Computed values

We ran HSE06 hybrid DFT on C interstitial (C_i) near the interface, nitrided SiO$_{2}$ on 4H-SiC polar faces (0.6 Å into the amorphous SiO2 from interface 2, the C face, (000-1), of 4H-SiC against nitrided SiO2, bonded to 1 C + 1 O at charge +2, bonded to 1 C + 1 O + 1 Si at charge -2) (remark: one site in one model; one charge is only metastable; includes a wider rearrangement of the stack; the defect moves or rebonds away from this site; this method missed its lab check) and found that its transition level above valence band of 4H-SiC (0/-1) is 3.18 eV, its transition level below conduction band of 4H-SiC (0/-1) is -0.05 eV, its transition level above valence band of amorphous SiO2 (0/-1) is 5.46 eV, its transition level below conduction band of amorphous SiO2 (0/-1) is 2.01 eV, its transition level above valence band of 4H-SiC (-1/-2) is 4.25 eV and its transition level below conduction band of 4H-SiC (-1/-2) is -1.12 eV.

When an O vacancy with added H near the interface of Al2O3 on 4H-SiC(0001) (0.8 Å into the amorphous Al2O3 from interface 1, the Si face, (0001), of 4H-SiC against Al2O3) is calculated with TASK (remark: one site in one model; includes a wider rearrangement of the stack; the same calculation in HSE06 missed its lab check), the transition level above valence band of 4H-SiC (+1/-1) is 2.91 eV.